DFT results

- BeRh2O4 in Pnma: HSE06 (on a learned potential's structures, which DFT didn't relax again where its forces were small, with any size correction from that potential's own relaxations, and in HSE06's lattice) migration barrier for interstitial Cu along the easiest path, by HSE06 0.09 eV
- LuInO3 in P63cm, ion: Cu, by: interstitial, directions: 1: a search for hops corrected in HSE06 (with a learned potential, which alone relaxed some or all structures) migration barrier for interstitial Cu along the easiest path, by HSE06 0.88 eV
- Si31C33 in P-43m, ion: Cu, by: interstitial, directions: 1: HSE06 (on a learned potential's structures, which DFT didn't relax again where its forces were small, with any size correction from that potential's own relaxations, and in HSE06's lattice) (remark: here with no correction for the supercell's size) migration barrier for interstitial Cu along the easiest path, by HSE06 2.04 eV
- α-Ga2O3, ion: Cu, by: interstitial, directions: 1: a search for hops corrected in HSE06 (with a learned potential, which alone relaxed some or all structures) migration barrier for interstitial Cu along the easiest path, by HSE06 1.32 eV
- Lu2Mn2O7 in Fd-3m, ion: Cu, by: interstitial, directions: 1: a search for hops corrected in HSE06 (with a learned potential, which alone relaxed some or all structures) migration barrier for interstitial Cu along the easiest path, by HSE06 1.97 eV
- Lu3Al5O12 garnet, ion: Cu, by: interstitial, directions: 1: HSE06 (on a learned potential's structures, which DFT didn't relax again where its forces were small, with any size correction from that potential's own relaxations, and in HSE06's lattice) migration barrier for interstitial Cu along the easiest path, by HSE06 0.51 eV
- Rh2O3(II)-type In2O3, ion: Cu, by: interstitial, directions: 1: a search for hops corrected in HSE06 (with a learned potential, which alone relaxed some or all structures) migration barrier for interstitial Cu along the easiest path, by HSE06 0.37 eV
- orthorhombic perovskite GdGaO3: a search for hops corrected in HSE06 (with a learned potential, which alone relaxed some or all structures) migration barrier for interstitial Cu along the easiest path, by HSE06 0.68 eV
- BeB2O4 in R-3: HSE06 (on a learned potential's structures, which DFT didn't relax again where its forces were small, with any size correction from that potential's own relaxations, and in HSE06's lattice) migration barrier for interstitial Cu along the easiest path, by HSE06 0.39 eV
- CaSn2O5 in Cmcm, ion: Cu, by: interstitial, directions: 1: HSE06 (on a learned potential's structures, which DFT didn't relax again where its forces were small, with any size correction from that potential's own relaxations, and in HSE06's lattice) (remark: here with no correction for the supercell's size) migration barrier for interstitial Cu along the easiest path, by HSE06 1.30 eV
- Mn3Ga2O8 in C2/m: HSE06 (on a learned potential's structures, which DFT didn't relax again where its forces were small, with any size correction from that potential's own relaxations, and in HSE06's lattice) (remark: here with no correction for the supercell's size) migration barrier for interstitial Cu along the easiest path, by HSE06 0.16 eV
- HfZr2O6 in P42/nmc, ion: Cu, by: interstitial, directions: 1: a search for hops corrected in HSE06 (with a learned potential, which alone relaxed some or all structures) migration barrier for interstitial Cu along the easiest path, by HSE06 1.35 eV
- TlFeO3 in Pnma, ion: Cu, by: interstitial, directions: 1: a search for hops corrected in HSE06 (with a learned potential, which alone relaxed some or all structures) migration barrier for interstitial Cu along the easiest path, by HSE06 0.33 eV
- NiGeO3 in R-3, ion: Cu, by: interstitial, directions: 1: HSE06 (on a learned potential's structures, which DFT didn't relax again where its forces were small, with any size correction from that potential's own relaxations, and in HSE06's lattice) migration barrier for interstitial Cu along the easiest path, by HSE06 1.38 eV
- Ca3Sc4O9 in Amm2: a search for hops corrected in HSE06 (with a learned potential, which alone relaxed some or all structures) migration barrier for interstitial Cu along the easiest path, by HSE06 1.87 eV
- MgGe2O5 in Cmcm, ion: Cu, by: interstitial, directions: 1: HSE06 (on a learned potential's structures, which DFT didn't relax again where its forces were small, with any size correction from that potential's own relaxations, and in HSE06's lattice) migration barrier for interstitial Cu along the easiest path, by HSE06 1.80 eV
- Sr2HfO4 in Pbam, ion: Cu, by: interstitial, directions: 1: HSE06 (on a learned potential's structures, which DFT didn't relax again where its forces were small, with any size correction from that potential's own relaxations, and in HSE06's lattice) (remark: here with no correction for the supercell's size) migration barrier for interstitial Cu along the easiest path, by HSE06 0.87 eV
- rock-salt CaO in Fm-3m, ion: Cu, by: interstitial, directions: 1: a search for hops corrected in HSE06 (with a learned potential, which alone relaxed some or all structures) migration barrier for interstitial Cu along the easiest path, by HSE06 0.13 eV
- Dy2Pd2O7 in Fd-3m, ion: Cu, by: interstitial, directions: 1: a search for hops corrected in HSE06 (with a learned potential, which alone relaxed some or all structures) migration barrier for interstitial Cu along the easiest path, by HSE06 2.13 eV
- Ba3Hf2TaNbO12 in Cmme, ion: Cu, by: interstitial, directions: 1: HSE06 (on a learned potential's structures, which DFT didn't relax again where its forces were small, with any size correction from that potential's own relaxations, and in HSE06's lattice) migration barrier for interstitial Cu along the easiest path, by HSE06 4.02 eV
- SmAlO3 in Pnma, ion: Cu, by: interstitial, directions: 1: a search for hops corrected in HSE06 (with a learned potential, which alone relaxed some or all structures) migration barrier for interstitial Cu along the easiest path, by HSE06 0.79 eV
- Ca7Sc2O10 in P-1, ion: Cu, by: interstitial, directions: 1: a search for hops corrected in HSE06 (with a learned potential, which alone relaxed some or all structures) migration barrier for interstitial Cu along the easiest path, by HSE06 4.28 eV
- LuScO3 in P63cm, ion: Cu, by: interstitial, directions: 1: a search for hops corrected in HSE06 (with a learned potential, which alone relaxed some or all structures) migration barrier for interstitial Cu along the easiest path, by HSE06 0.69 eV
- Mg10Mn3O16 in C2/m, ion: Cu, by: interstitial, directions: 1: a search for hops corrected in HSE06 (with a learned potential, which alone relaxed some or all structures) migration barrier for interstitial Cu along the easiest path, by HSE06 2.43 eV